Calculated properties

When a two-dimensional crystal of Al3 In1 S3 Sc2 Te6 is calculated with PET-MAD-S 1.6 (machine-learned potential) (remark: doubtful: the cell and its end members may not have kept one structure), the enthalpy of mixing from the two-dimensional end members InAlSTe2 and ScAlSTe2 of the same structure type is 7.359 meV/atom.